DFT results

| formula | space group | system | theory | result |
|---|---|---|---|---|
| trigonal Sm$_2$O$_2$Se | P$\bar{3}$m1, trigonal | 300 K | r²SCAN | lattice thermal conductivity 13 W/(m K); isotopically pure lattice thermal conductivity 15 W/(m K); lattice thermal conductivity in 100 nm grains 8.4 W/(m K); lattice thermal diffusivity 6.9 mm²/s; isochoric heat capacity 1.94 MJ/(m³ K); heat capacity weighted anharmonic linewidth percent of frequency 1.2 |
| olivine-type Ca$_2$GeS$_4$ | - | 600 K | r2SCAN+rVV10 | lattice thermal conductivity 2.0 W/(m K); isotopically pure lattice thermal conductivity 2.0 W/(m K); lattice thermal conductivity in 100 nm grains 1.6 W/(m K); lattice thermal diffusivity 1.2 mm²/s; isochoric heat capacity 1.61 MJ/(m³ K); heat capacity weighted anharmonic linewidth percent of frequency 3.6 |
| YAgSe2 | P212121 | at 300 K | r²SCAN | lattice thermal conductivity 0.88 W/(m K); isotopically pure lattice thermal conductivity 0.88 W/(m K); lattice thermal conductivity in 100 nm grains 0.71 W/(m K); lattice thermal diffusivity 0.55 mm²/s; isochoric heat capacity 1.61 MJ/(m³ K); heat capacity weighted anharmonic linewidth percent of frequency 5.9 |
| triclinic MnGa$_2$Se$_2$S$_2$ | P1, triclinic | 600 K | r²SCAN | lattice thermal conductivity (a) 3.3 W/(m K); lattice thermal conductivity (b) 3.3 W/(m K); lattice thermal conductivity (c) 4.5 W/(m K) |